With r²SCAN, we obtain for a Zn atom (bonded to 4 O; 3.24 Å from the defect) at an O vacancy holding one H (charge -1; as H on metal; the missing O was bonded to 1 In, 1 Ga and 1 Zn; nearest metals Ga at 1.6 Å, Zn at 1.7 Å, In at 2.5 Å, Zn at 3.2 Å and Ga at 3.2 Å) in amorphous mixed oxide of indium, gallium and zinc in the atomic proportions 1:2:1 (remark: such values missed their lab check; a learned potential made the glass; metals trap two of the electrons, and in HSE06 such forms are almost never as stable as charge +1) a quadrupole coupling C_Q of ⁶⁷Zn of 26.6 MHz and a field-gradient asymmetry η of 0.06.
Calculations on the reaction CH3CH2CH3* → CH3CH2CH2* + H* on Al-terminated Ni2Al3(10-11) with rev-vdW-DF2 yield a C-H distance in the transition state (breaking bond) of 1.49 Å, a magnitude of the transition state's imaginary frequency (rigid slab) of 1268 cm-1, a net Bader charge on the adsorbate in the transition state of -0.75 e and a zero-point correction to the forward barrier of -0.17 eV.
Calculations on the reaction Sr* + 2 F* + SiBr4(g) → Sr vacancy + SrFBr(g) + SiFBr3(g) at a top Sr atom (originally bonded to 7 F) on SrF2(111) facet (cell area 1.29 nm²) with rev-vdW-DF2//r²SCAN+rVV10 (remark: r2SCAN+rVV10 missed its lab check on which materials etch) yield an overall reaction energy per atom removed of 5.40 eV.
Calculations on a Fe dopant on a Ga site neighboring a Li dopant on a Ga site (FeGa–LiGa) in hexagonal GaN (charge +1, spin 3, about Cs symmetry, nucleus: Ga with 4 N at 1.93 to 1.95 Å, 5.57 Å from the atom with the most spin, mean of 2 alike) with HSE06 (remark: may be spin-contaminated) yield a quadrupole coupling eQVzz/h of ⁶⁹Ga of 14.3 MHz, a field-gradient asymmetry η of 0.08, a net spin on the atom (in its Voronoi cell) of -0.007 electrons, a net s spin on the atom (in its PAW sphere) of -0.006 electrons, a net p spin on the atom (in its PAW sphere) of -0.011 electrons and a net d spin on the atom (in its PAW sphere) of 0.009 electrons.
With r²SCAN, we obtain for (100) cleavage through a layer of substitutional Be on Cu sites in Cu (No. 225) (Be areal density 3.92 nm⁻², i.e. 1 per 4 in-plane primitive cells, uncharged cell, interlayer spacing 1.79 Å at the cut) a traction (at a rigid opening of 2.2 Å) of 5.09 GPa.
With HISS, we obtain for a regular Si-Si bond with added N near the interface of SiO2 on Si(001) (0.2 Å into the amorphous SiO2 from interface 2) (remark: one site in one model; the defect moves or rebonds away from this site; the same calculation in HSE06 missed its lab check) a transition level above valence band of Si (+1/0) of 0.90 eV.
Calculations on the reaction As-Se + HF → As-F + H-Se of one molecule with one As-Se bond in As2Se3 (amorphous) (for cleavage of one 2.41 Å bond selected for a low transition-state energy, where the attacked As has 3 Se neighbors and the departing Se has 2 As neighbors, with an As–Se–As angle of 89°) with r²SCAN on r²SCAN+rVV10 geometries (remark: not checked against measurements; a learned potential made the glass) yield an energy of the molecule beside the bond before it reacts (relative to the free gas and the empty glass) of -0.32 eV.
With HSE06+D3(BJ), we obtain for interstitial O near the interface of amorphous HfO2 on monolayer WS2 (0.1 Å into the monolayer WS2 from interface 1, bonded to 1 S at charge 0, bonded to 1 H + 1 Hf at charge -2) (remark: one site in one model; a metastable level; this method missed its lab check; includes rebonding) a vertical level above valence band of monolayer WS2 (charge -1 to 0) of 1.45 eV, a relaxation energy after the vertical transition (charge -1 to 0) of 0.49 eV and a mass-weighted displacement ΔQ between the charge states (0/-1) of 4.3 amu^½ Å.
Calculations on a Si atom (bonded to 3 O at 1.69 to 1.78 Å and 1 Zr at 3.26 Å; 1.3 Å from the defect's centre; 0.7 Å into the amorphous SiO2 from the SiO2/Hf0.5Zr0.5O2 interface nearest the channel's lower face) at an O vacancy (charge 0; 0.1 Å into the amorphous Hf0.5Zr0.5O2 from the SiO2/Hf0.5Zr0.5O2 interface nearest the channel's lower face) in a stack of Hf0.5Zr0.5O2/SiO2 bilayer on (001) silicon with PBEsol ΔSCF on HSE06 geometries (remark: atoms' shifts narrowly missed their lab check; one small model of the interface; a final state kept from drawing electrons into an empty level; the frozen core made Si's shifts 12% too large in test molecules) yield a core-level Si 2p binding-energy shift (relative to the same atom without the defect) of -1.08 eV, an initial-state part of the Si 2p shift (relative to the same atom without the defect) of -0.53 eV and a final-state (screening) part of the Si 2p shift (relative to the same atom without the defect) of -0.55 eV.
With PBEsol, we obtain for the band of the antisymmetric deformation of CH3 bonded to Al and Ir (the lower in wavenumber of 2 such; one mode per cell) at the reacting site before the step Cl* + AlMe2* → AlMe2Cl (earlier: AlMe2Cl monomer dissociates at its bond to Cl) on clean Ir(111) (simulation cell of 1.0 nm²) (remark: such values missed their lab check in r2SCAN+rVV10) a harmonic wavenumber of 1336 cm-1.
Calculations on gaseous ScH(OiPr)2 (name: hydridodiisopropoxoscandium) with binary-encounter-Bethe (BEB) theory on G0W0 levels//ωB97X-D3(BJ) (remark: not checked against measurements) yield a total electron-impact ionization cross section at 10 eV of 0.139 Å², a total electron-impact ionization cross section at 12 eV of 1.12 Å², a total electron-impact ionization cross section at 15 eV of 3.58 Å², a total electron-impact ionization cross section at 20 eV of 9.19 Å², a total electron-impact ionization cross section at 30 eV of 17.2 Å² and a total electron-impact ionization cross section at 50 eV of 23.8 Å².
With DD-PBE0 on HSE06 geometries, we obtain for a F dopant on an O site neighboring an Y dopant on a Hf site (FO–YHf) in m-HfO2 (charge +1, spin 1/2, on the O site with 3 Hf at a mean 2.08 Å, about C1 symmetry, nucleus: Hf with 7 O at 2.04 to 2.24 Å, 2.15 Å from the atom with the most spin) a net spin on the atom (in its Voronoi cell) of -0.012 electrons.
Calculations on the reaction Si-O + NH3 → Si-NH2 + H-O of one molecule with one Si-O bond in low-density a-SiO2 (average of 3 typical bonds) with r²SCAN on r²SCAN+rVV10 geometries (remark: the same calculation in r2SCAN+rVV10 missed its lab check on reaction energies; the glass is a bond-switching model) yield a reaction energy (from the free gas and the empty glass, negative if favourable) of 1.07 eV.
With transition-state theory with Eckart tunneling on r²SCAN-D4//ωB97X-D3(BJ), we obtain for the gas-phase conversion of WO2Cl2 to WO2(CH3CH2O)Cl via protonolysis by CH3CH2OH with release of HCl (remark: the same calculation in ωB97M-V missed its lab check on rates) a log10 of the rate constant in cm³ molecule⁻¹ s⁻¹ (100 °C, high-pressure limit) of -15.6, a log10 of the rate constant in cm³ molecule⁻¹ s⁻¹ (200 °C, high-pressure limit) of -15.5, a log10 of the rate constant in cm³ molecule⁻¹ s⁻¹ (300 °C, high-pressure limit) of -15.4 and a log10 of the rate constant in cm³ molecule⁻¹ s⁻¹ (400 °C, high-pressure limit) of -15.3.
With HSE06 (relaxed in HSE06), we obtain for interstitial H in amorphous In2O3 (in cells of 150 atoms) (150-atom cell, configuration 3) (remark: a learned potential made the glass; the activation energy is too high, to judge by measurements on In-Ga-Zn oxides) a long-range migration barrier from the deepest site (charge +1) of 1.29 eV.
With HSE06, we obtain for substitutional Tc (TcC) in C (No. 227) (charge 0, spin 1/2, about D2d symmetry, nucleus: C with 4 C at 1.50 to 1.56 Å, 2.59 Å from the atom with the most spin, mean of 8 alike) an isotropic ¹³C hyperfine coupling a of 8.60 MHz, an axial ¹³C hyperfine coupling b (A∥ = a + 2b) of 1.42 MHz, a net spin on the atom (in its Voronoi cell) of 0.007 electrons, a net s spin on the atom (in its PAW sphere) of 0.001 electrons and a net p spin on the atom (in its PAW sphere) of 0.004 electrons.
With r²SCAN, we obtain for Ru (hcp) sigma-7 (21-30)[0001] symmetric tilt boundary containing Ar (0.61 nm² per solute atom) (remark: not checked against measurements; the host has moments that may be an artifact) a free-surface segregation energy from a substitutional site in bulk Ru (negative if bound) (solute at its most stable site on either fracture surface) of -9.29 eV.
Calculations on silicon in place of an nickel atom in amorphous Ni50Ta50 (mean of the per-site values) with PBEsol on r²SCAN geometries (remark: not checked against measurements; a learned potential made the glass; only 2 sites gave a value; sites were chosen for an easy hop of the host's atom) yield a binding energy to a neighbouring Ni vacancy (positive if they attract) of -0.03 eV and a barrier to hop into a neighbouring Ni vacancy of 1.46 eV.
Calculations on an In atom (with a share of the trapped electrons; neighbours O at 2.09, 2.10, 2.21, 2.32 and 2.49 Å; nearest metal In at 2.89 Å; 4.07 Å from the defect) at interstitial H (charge -1; as a hydroxyl; nearest metals Zn at 2.6 Å, In at 2.7 Å, In at 3.0 Å, In at 3.1 Å and In at 3.1 Å) in amorphous mixed oxide of indium, gallium and zinc in the atomic proportions 2:1:1 with r²SCAN (remark: such values missed their lab check, which had only other elements; a learned potential made the glass; metals trap two of the electrons, and in HSE06 such forms are almost never as stable as charge +1; includes a lasting rearrangement of the glass) yield a quadrupole coupling C_Q of ¹¹⁵In of 261 MHz and a field-gradient asymmetry η of 0.68.
With optB88-vdW//rev-vdW-DF2, we obtain for SiH2I on the Ni-terminated (100) surface of δ-Ni2Si (axes b < a < c) bearing 2.9 CH2CHCH2 species per nm² (A = 1.05 nm²) (remark: the same calculation in rev-vdW-DF2 missed its lab check on clean surfaces) a formation energy (against SiH4(g), HI(g) and H2(g)) of -1.90 eV.
Calculations on a P dopant on an O site (PO) in hexagonal GeO2 (growth conditions Δμ_P = 0 eV and Δμ_O = 0 eV, measured from the elemental solids or gases) with r²SCAN with HSE06 band edges (remark: not converged with the cell's size; an unsure finite-size correction; not checked against measurements) yield a formation energy with Fermi level at valence band top (charge +7) of -7.85 eV and a formation energy with Fermi level at valence band top (charge +6) of -6.66 eV.
Calculations on the band of the Si-N stretch of NH2 bonded to Si (2 modes per cell) at the reacting site after the step N-H* + Si(nPr)(OMe)3 → N-Si(nPr)(OMe)2* + MeOH on NH2/NH-terminated β-Si3N4(0001) (6.0 NH2 nm⁻², 6.0 NH nm⁻²) (simulation cell of 1.5 nm²) with r²SCAN+rVV10 (remark: not checked against measurements; the product may have lower forms) yield an infrared intensity (per cell, field normal to the surface) of 27 km/mol.
With r²SCAN+rVV10, we obtain for Hf(NMe2)4 adsorbed on bare Ag(111) (coverage 0.87 per nm², intact) a net Bader charge on the adsorbate of 0.10 e and a work function change on adsorption of -1.20 eV.
Calculations on CO-precovered Rh(111) (9.9 CO per nm²) with adsorbed C2H5 (A = 1.01 nm²) with optB88-vdW//rev-vdW-DF2 (remark: the same calculation in rev-vdW-DF2 missed its lab check on clean surfaces) yield a formation energy (against CH4(g) and H2(g)) of 1.47 eV and a change in adsorption energy from the clean surface (positive if weaker) of 0.56 eV.
With r²SCAN, we obtain for N in an interstitial position (N_i) in monoclinic ZrO2 (No. 14) (total spin moment of 1 μB in the 0 charge state and 0 μB in the -1 charge state, with a metastable structure in the 0 charge state) (remark: one charge is never the lowest (negative U); the host also self-traps holes; from an extrapolated curve; such barriers missed their lab check, and real ones can be far lower) a classical capture barrier from the configuration-coordinate curves (hole capture at charge -1) of 0.06 eV.
With RPBE//rev-vdW-DF2, we obtain for CCHCHC* dissociation into CHCHC* and C* on Pt(111) (remark: not checked against measurements) a reaction energy (each species adsorbed separately) of 0.54 eV.
Calculations on interstitial O near the interface of amorphous SiO2 on amorphous InGaZnO4 (5.7 Å into the amorphous InGaZnO4 from interface 1, bonded to 1 In + 1 O + 1 Zn at charge +2, bonded to 2 Ga + 1 In + 1 Zn at charge -2) with HSE06 (remark: one site in one model; a metastable level; the glass itself may hold the carrier; the defect moves or rebonds away from this site; this method missed its lab check) yield a transition level above valence band of amorphous InGaZnO4 (0/-1) of 2.44 eV, a transition level below conduction band of amorphous InGaZnO4 (0/-1) of 0.19 eV, a transition level above valence band of amorphous SiO2 (0/-1) of 3.62 eV and a transition level below conduction band of amorphous SiO2 (0/-1) of 3.85 eV.
Calculations on a Ca dopant on an Al site neighboring a Zr dopant on an Al site (CaAl–ZrAl) in 2H-AlN (charge +1, spin 1/2, about C1 symmetry, nucleus: Al with 4 N at 1.86 to 1.94 Å, 1.94 Å from the atom with the most spin) with r²SCAN on HSE06 geometries yield a quadrupole coupling eQVzz/h of ²⁷Al of 8.90 MHz and a net spin on the atom (in its Voronoi cell) of -0.002 electrons.
Calculations on the ligand transfer F* + Si(CH3)3(NMe2) → NMe2* + SiF(CH3)3, which hands NMe2 to the added Zr atom (originally bonded to 6 F) on β-ZrF4(100) with one additional formula unit of ZrF4 (cell area 1.54 nm²) with r²SCAN+rVV10 yield a N-Zr distance at the transition state (a bond that the reaction forms) of 2.10 Å, a Si-F distance at the transition state (a bond that the reaction forms) of 1.81 Å, a Si-N distance at the transition state (a bond that the reaction breaks) of 2.51 Å, a F-Zr distance at the transition state (a bond that the reaction breaks) of 2.11 Å and a lower bound on the transition state's imaginary frequency of 172 cm-1.
With HSE06+D3(BJ), we obtain for an Si–F group in place of an Si–O• dangling bond near the interface of amorphous SiO2 on monolayer MoS2 (z = 0.5 Å into amorphous SiO2, with z = 0 at interface 1) (remark: one site in one model; not checked against measurements) a passivation reaction energy (negative if exothermic) exchanging atoms with F2 molecules and O2 molecules (Fermi level at mid-gap of monolayer MoS2) of -3.26 eV.
Calculations on the gas-phase abstraction Ti(N(CH3)2)2Cl2 + SiCl3 → Ti(N(CH3)2)2Cl + SiCl4 with ωB97M-V//ωB97X-D3(BJ) (remark: this method missed its lab check on activation energies) yield an activation enthalpy at 298 K (from separated reactants, doublet path) of -11.8 kJ/mol.
Calculations on the first transition state in the aqueous oxidation of the Si-Si bond of SiH(OSiH3)(SiH3)-SiH3 (a cluster model of silicon's native oxide) by peracetic acid with HF (3 further explicit waters, etchant at 1 mol/L, its parts already together, multistep oxidation; at this point: Si-O forms and 3 H transfers) with B3LYP-D4/C-PCM yield a Si-Si distance (bond to the leaving group) of 2.353 Å, a magnitude of the imaginary frequency of 260 cm-1, a Si-O distance (forming bond) of 2.155 Å and an angle between the forming bond and the bond to the leaving group of 82 degrees.